formula, system, theory, remark, atoms-in-molecules (AIM) charge on Zn in the ground state [e], "Bader charge on Zn in the core-hole state, including the charge of the hole [e]"
"hydroxylated wurtzite ZnO(0001), with 5.6 bridging OH per nm²", "surface Zn atom (bonded to 5 O; 1.2 Å below the adsorbate-free surface's top heavy atom; one of 2 alike) beside the adsorbed product of the step OH* + EtSH → SEt* + H2O, coverage 0.92 per nm²", r2SCAN on r2SCAN+rVV10 geometries, the slab has an unscreened polarization field; the product may have lower forms, 1.33, 1.91
amorphous InGaZnO4 with a surface OH density of 6.9 nm⁻², "surface Zn atom (bonded to 4 O; 2.6 Å below the adsorbate-free surface's top heavy atom) beside intact adsorbed HfCl4, coverage 0.86 per nm²", r2SCAN on r2SCAN+rVV10 geometries, "one small patch, and a learned potential made the glass; the surface is metastable, as it has a lower form; a bond of the surface opens", 1.30, 1.89